According to HSE03, LaScRu2O6 [R3] has a net magnetic moment μ of 0.20 μ_B/atom.
At the DFT-HSE06 level, La2ScInO6 [P21/c] (6 GPa) shows a cell volume per atom of 13.2 Å^3/atom.
According to DFT-PBEsol, Ca2NiO4 [I4/mmm] (spins ferromagnetic) has a DOS near E_F (about ±0.4 eV) of 0.888 states/eV per atom, a degree of spin polarisation around E_F of -16.86 % and a largest atomic spin magnetic moment of 0.143 μ_B.
At the MACE-MPA-0 (machine-learned potential) level, U3Fe2NiAl3 [P-62m] (remark: without LO-TO splitting) shows a top zone-centre optical mode of 381 cm-1.